formula; case; theory; E_vac − E_CBM [eV]
ScI3; Ti-for-Sc substitution in a sheet, 1 in every 8 substituted; N12-SX; 3.9